First-principles data

amorphous ternary oxide containing indium and gallium in a mole ratio of 2 to 1, O atom (bonded to 2 In and 2 Ga; 3.41 Å from the defect) at an O vacancy holding one H (charge -1; as H on metal; the missing O was bonded to 1 In and 2 Ga; nearest metals In at 1.7 Å, Ga at 1.9 Å, Ga at 2.4 Å, In at 3.2 Å and Ga at 3.4 Å); HSE06 on r2SCAN geometries (remark: such values missed their lab check; a learned potential made the glass; it may ionize in a larger cell; metals trap two of the electrons, and in HSE06 such forms are almost never as stable as charge +1); ¹⁷O NMR quadrupolar coupling parameter C_Q 1.93 MHz
Si3N4 on the polar faces of Al0.25Ga0.75N, N atom (bonded to 2 H at 1.01 to 1.04 Å and 2 Si at 1.77 to 1.93 Å; 4.1 Å from the defect's centre; 1.4 Å into the amorphous Si3N4 from the interface at the N face (000-1) of Al0.25Ga0.75N) at an N vacancy (charge +3; 3.7 Å into the amorphous Si3N4 from the interface at the N face (000-1) of Al0.25Ga0.75N) in a stack; r2SCAN ΔSCF on HSE06 geometries (remark: atoms' shifts narrowly missed their lab check; one small model of the interface; includes a wider rearrangement of the stack; atoms move off their sites; a bond of the stack has broken; includes this model's interface dipole); N 1s BE shift (reference: mean line position inside defect-free Al0.25Ga0.75N) 3.56 eV
surface-fluorinated monoclinic HfO2(-111) (F coverage: 18.3 atoms/nm²), reaction Hf* + 4 F* + Hhfac(g) → Hf vacancy + HfF3(hfac)(g) + HF(g) at a top Hf atom (originally bonded to 6 F; already out on the surface, 6.3 Å from its lattice site), on a reconstructed surface, cell area 1.31 nm²; r2SCAN+rVV10 (remark: this method missed its lab check on which materials etch; the surface has many rebuilt forms, and lower ones may exist; the surface is metastable, as it has a lower form); overall reaction energy per removed atom 2.46 eV
aqueous cleavage of the Si-Sb bond of SiH2(OH)-SbH2 (a cluster model of antimony-doped silicon) by water (helped by NH3), microsolvated by 3 extra waters, 1 mol/L etchant, direct reaction without forming an adduct, not the most favorable path found; PBE0-D3(BJ)/SMD//B3LYP-D4 (remark: this method missed its lab check); Gibbs free energy barrier at 25 °C (largest rise from the reactants or any preceding minimum) 59.7 kJ/mol
H/Si(100)-(2×1) (1 ML, one H per dimer atom), C atom (in C9H24HfN3; bonded to 3 H and N; one of 3 alike) of the adsorbed product of the step Si-H* + Hf(NEtMe)4 → Si-Hf(NEtMe)3* + HNEtMe, surface coverage 0.85 nm⁻²; PBEsol ΔSCF on r2SCAN+rVV10 geometries (remark: not checked against measurements; the product may have lower forms); core-level C 1s binding-energy shift relative to C bonded to 3 H and N in gaseous Hf(NEtMe)4, a mean over 4 such atoms -0.47 eV
2H-MoSe2, Ni substitutional on Mo (Ni_Mo); r2SCAN+rVV10 with HSE06 band edges (remark: this method missed its lab check on levels); zero-phonon line for electron capture in charge state 0 0.77 eV; reorganisation energy λ for electron capture by a centre of charge 0 0.05 eV; spectral width of the emission at T = 300 K (e⁻ capture, initial q = 0) 0.12 eV
Ir(CH2CHCH)(CO)3* → Ir(CO)3* + CH2CHCH* on Ir(100); rev-vdW-DF2 (remark: this method missed its lab check); activation energy from the adsorbed reactant 0.14 eV
V2N in P-31m, Ir on N's site, the lowest of the inequivalent sites, rich limits set by the pure elements or spontaneous vacancies, ignoring other compounds; RPBE on r2SCAN geometries (remark: not checked against measurements); dissolution energy of Ir from bulk Ir (V-rich) 2.97 eV; dissolution energy of Ir from bulk Ir (N-rich) 5.51 eV
gaseous Ni(NH2)2, name: diamidonickel; binary-encounter-Bethe (BEB) theory on G0W0 levels//ωB97X-D3(BJ) (remark: not checked against measurements); total EI cross section (10 eV) 0.221 Å²; total EI cross section (12 eV) 0.796 Å²; total EI cross section (15 eV) 1.90 Å²; total EI cross section (20 eV) 3.84 Å²; total EI cross section (30 eV) 6.51 Å²; total EI cross section (50 eV) 8.93 Å²
amorphous In-Ga-Zn oxide (In:Ga:Zn = 2:1:3), O atom (bonded to 4 Zn; 2.92 Å from the defect) at an O vacancy (charge +2; the missing O was bonded to 1 In, 1 Ga and 2 Zn; nearest metals Zn at 2.1 Å, Zn at 2.3 Å, In at 2.4 Å, Ga at 2.4 Å and Zn at 3.3 Å); DFT-r2SCAN (remark: such values missed their lab check; a learned potential made the glass); ¹⁷O NMR quadrupolar coupling parameter C_Q -2.67 MHz; asymmetry parameter of the nuclear quadrupole interaction 0.76
orthorhombic Ta2Bi2SrO9 in Cmc21, No. 36, Cd substitutional on Ta (Cd_Ta), at the chemical-potential limit giving the lowest formation energy, Δμ(Cd) = -1.42 eV, Δμ(Ta) = -8.89 eV (elemental references); r2SCAN with HSE06 band edges (remark: not checked against measurements); formation energy E_f of the defect with charge +1 for a Fermi level at the top of the valence band 3.16 eV; formation energy E_f of the defect with charge 0 for a Fermi level at the top of the valence band 3.95 eV; formation energy E_f of the defect with charge -1 for a Fermi level at the top of the valence band 5.20 eV; formation energy E_f of the defect with charge -3 for a Fermi level at the top of the valence band 7.57 eV; E_form (E_F at midgap) 1.92 eV
supported Bi_6 cluster on bare GaAs(110), energetically preferred 3D or upright adsorption geometry; r2SCAN+rVV10; shortest Bi-Bi bond length in the cluster 3.01 Å; shortest distance to a surface Ga atom 2.69 Å; cluster charge by Bader (QTAIM) partitioning 0.44 e; Σm_Hirshfeld over the cluster atoms (spin only) 0.0 μB; cluster–support adhesion energy, E_adh (gas-phase cluster fixed in the adsorbed geometry as reference, positive for binding) 6.50 eV